DFT results

Crystal; System; Theory; Remark; S-H bond distance, charge state 0 [Å]; Harmonic S-H bond-stretching frequency, q = 0 [cm^-1]; Anharmonic ν̃(S–H) stretch, charge state 0 [cm^-1]; Harmonic S–²H stretching frequency, charge state 0 [cm^-1]; Anharmonic S-D stretching frequency, charge state 0 [cm^-1]
a Si dangling bond (backed by two Si and one O) with added SH near the interface of SiO2 on Si0.75Ge0.25(001) strained to Si; 0.8 Å into the Si0.75Ge0.25 from interface 2; r2SCAN meta-GGA; "one site in one model; this method missed its lab check"; 1.342; 2671; 2574; 1918; 1868